(0001) face of beta-Si$_3$N$_4$ bearing 6.0 NH$_2$ and 6.0 NH species per square nanometre, N atom (in a molecule with no bond to the surface; bonded to 2 C and Si; accepting an H bond from N; one of 3 alike) of intact adsorbed SiH(NMe2)3, coverage 0.67 per nm² by PBEsol ΔSCF on r2SCAN+rVV10 geometries (remark: not checked against measurements) -> N 1s core-level shift (CLS) referenced to N with 2 C and one Si as bonded neighbors in the free tris(dimethylamino)silane (3DMAS) molecule -0.60 eV
adsorbate-free Pd(111), surface Pd atom (bonded to 9 Pd, and to N of the adsorbate; 0.1 Å above the adsorbate-free surface's top heavy atom; one of 4 alike) beside the adsorbed product of the step N2H4 → NH2* + NH2* (N2H4 dissociates at its N-N bond), coverage 0.95 per nm² by r2SCAN ΔSCF on r2SCAN+rVV10 geometries (remark: the product may have lower forms) -> E$_B$(Pd 3d5/2) (E$_F$ = 0, calibrated to one experimental line) 335.56 eV, Pd 3d5/2 core-level shift with respect to the substrate line 0.48 eV, initial-state contribution to the substrate-referenced palladium 3d5/2 binding-energy shift 0.36 eV, final-state relaxation term in BE(Pd 3d5/2) − BE(substrate Pd 3d5/2) 0.12 eV
OH-terminated α-cristobalite SiO$_2$(101) with 4.9 single Si-OH groups per nm², band of the symmetric Ir-C stretch of CH bonded to two C and Ir (mixed with the skeletal bend at CH bonded to two C and Ir; one mode per cell) at the reacting site after the step O-H* + Ir(EtCp)(cod) → O-Ir(cod)* + EtCpH (cod = 1,5-cyclooctadiene), 1.6 nm² cell by GGA-PBEsol (remark: such values missed their lab check in r2SCAN+rVV10; another conformer than in r2SCAN+rVV10; the product may have lower forms) -> vibrational frequency in the harmonic approximation 553 cm-1
Si(100)-(2×1), with one F on each dimer atom, intact adsorbed AlMe2(OiPr), coverage 0.85 per nm² by r2SCAN on r2SCAN+rVV10 geometries (remark: at best metastable, as a reacted form is lower) -> adsorbate-induced VL shift vs. the surface before adsorption -1.29 eV